DFT results

a-In<sub>2</sub>O<sub>3</sub>, In atom (bonded to 5 O at 2.09 to 2.23 Å) (the lower in coupling of 2 such), non-defective cell, melt-quench realization 7
functional: DFT-r2SCAN
remark: such values missed their lab check, which had only other elements; a learned potential made the glass
quadrupole coupling C_Q of ¹¹⁵In: -169 MHz
field-gradient asymmetry η: 0.07

amorphous In-Ga oxide (In:Ga = 2:1), In atom (bonded to 5 O at 2.03 to 2.18 Å), defect-free, quenched sample 4
functional: HSE06 on r2SCAN geometries
remark: such values missed their lab check, which had only other elements; a learned potential made the glass
quadrupole coupling C_Q of ¹¹⁵In: -235 MHz

a-In–Ga–Zn–O with cation ratio In:Ga:Zn = 2:1:2, In atom (bonded to 5 O; to 4 O without the defect; 3.21 Å from the defect) at an O vacancy (charge +2; the missing O was bonded to 3 In and 1 Zn; nearest metals Zn at 2.0 Å, In at 2.2 Å, In at 2.6 Å, Zn at 2.8 Å and In at 3.2 Å)
functional: HSE06 on r2SCAN geometries
remark: such values missed their lab check, which had only other elements; a learned potential made the glass
quadrupole coupling C_Q of ¹¹⁵In: -215 MHz

amorphous indium zinc oxide with an atomic In:Zn ratio of 2:1, In atom (bonded to 6 O; 3.98 Å from the defect) at two interstitial H from a split H2 (charge 0; as one H on metal and a hydroxyl; the metals nearest to either H are Zn at 1.8 Å, In at 2.0 Å, Zn at 2.5 Å, In at 2.6 Å and In at 2.6 Å)
functional: HSE06 on r2SCAN geometries
remark: such values missed their lab check, which had only other elements; a learned potential made the glass; the sign means little, as η is near 1
quadrupole coupling C_Q of ¹¹⁵In: -163 MHz

amorphous In-Ga-Zn oxide (In:Ga:Zn = 4:1:1), In atom (bonded to 5 O at 2.07 to 2.25 Å), defect-free, quenched sample 6
functional: HSE06 on r2SCAN geometries
remark: such values missed their lab check, which had only other elements; a learned potential made the glass
quadrupole coupling C_Q of ¹¹⁵In: 346 MHz

a-In–Ga–Zn–O with cation ratio In:Ga:Zn = 2:3:1, In atom (bonded to 6 O; 3.05 Å from the defect) at interstitial H (charge -1; as H on metal; nearest metals Ga at 1.6 Å, Ga at 2.3 Å, Ga at 2.5 Å, Ga at 2.7 Å and Ga at 3.0 Å)
functional: DFT-r2SCAN
remark: such values missed their lab check, which had only other elements; a learned potential made the glass; usually not the lowest form at this charge; the sign means little, as η is near 1
quadrupole coupling C_Q of ¹¹⁵In: 239 MHz
field-gradient asymmetry η: 0.94

amorphous In-Ga-Zn oxide (In:Ga:Zn = 3:1:1), In atom (bonded to 4 O and 1 H; to 5 O without the defect; 2.11 Å from the defect) at an O vacancy holding one H (charge -1; as H on metal; the missing O was bonded to 4 In; nearest metals In at 2.2 Å, In at 2.3 Å, In at 2.5 Å, In at 2.6 Å and Ga at 3.5 Å)
functional: DFT-r2SCAN
remark: such values missed their lab check, which had only other elements; a learned potential made the glass; it may ionize in a larger cell; metals trap two of the electrons, and in HSE06 such forms are almost never as stable as charge +1
quadrupole coupling C_Q of ¹¹⁵In: -295 MHz
field-gradient asymmetry η: 0.75

a-In–Ga–Zn–O with cation ratio In:Ga:Zn = 3:2:1, In atom (bonded to 5 O; to 6 O without the defect; 2.10 Å from the defect) at an O vacancy (charge 0; the missing O was bonded to 3 In and 1 Zn; nearest metals In at 1.9 Å, Zn at 1.9 Å, In at 2.1 Å, In at 3.2 Å and Zn at 3.5 Å)
functional: HSE06 on r2SCAN geometries
remark: such values missed their lab check, which had only other elements; a learned potential made the glass; it may ionize in a larger cell
quadrupole coupling C_Q of ¹¹⁵In: 153 MHz